Calculated properties

1. amorphous Al₂O₃ surface bearing 7.2 OH groups per nm², reaction OH* + OctSH → C8H17S* + H2O (OctSH = 1-octanethiol), supercell area of 2.22 nm²: r2SCAN+rVV10 (remark: one patch of a glass that a learned potential made; the slab has a lower form) partial charge of the reacting Al atom at the transition state from Bader analysis 2.58 e, partial charge of the reacting O atom at the transition state from Bader analysis -1.34 e, partial charge of the reacting S atom at the transition state from Bader analysis -0.62 e, partial charge of the reacting H atom at the transition state from Bader analysis 0.49 e